Computed values

Gd3Ni6Al2 in Im-3m, (310) surface; r²SCAN; specific surface energy: 1.60 J/m²
beta-Al2TiO5 in Cmcm; DD-r2SCANH; Eg^dir − Eg (DD-r2SCANH): 0.25 eV
zinc-blende MgSe in F-43m; DD-r2SCANH with spin-orbit coupling; calculated band gap: 4.51 eV [measured: band gap 4.05 eV (zinc blende, 300 K)]
magnesium hafnate in R3̄; G₀W₀@r2SCAN; calculated minimum direct gap minus fundamental gap from G0W0, excluding exciton binding: 0.00 eV
ordered CdTe₀.₈Se₀.₂ in P3m1, Be interstitial (Beᵢ); r2SCAN+rVV10; net spin moment change of the simulation cell after inserting one beryllium atom: 0.00 Bohr magnetons
distrontium diborate in P2₁/c; r²SCAN; ρ: 3.74 g cm⁻³; E_compound − E_competing phases: 3 meV/atom; cohesive energy per atom: 6.38 eV atom⁻¹
D022 hafnium trialuminide, (112) facet; r²SCAN; workfunction: 4.07 eV
Lu₂FeAl₃ in R3̄m; r²SCAN; degree of current spin polarization (negative when minority-spin dominated): 34 %; ħω_p (minimum over directions): 4.22 eV; maximum directional plasma frequency ωp,max: 4.57 eV; resistivity–MFP product: 12.7 10⁻¹⁶ Ω m²; product of bulk resistivity and mean free path along the most favourable axis: 10.4 10⁻¹⁶ Ω m²; ρλ figure of merit along the least favorable axis: 14.2 10⁻¹⁶ Ω m²
CrB-type ZrAl in Cmcm, (041) surface; r²SCAN; workfunction: 4.25 eV
RbBa₄Sb₃O in I4/mcm; HSE06; calculated band gap: 1.55 eV
AgAlSiSe₄ in I4̄; r2SCAN+rVV10; average volume per atom: 24.2 Å³ per atom
Mg₇In₅ in C2/m; r²SCAN; shear modulus μ: 12 GPa; E-modulus: 32 GPa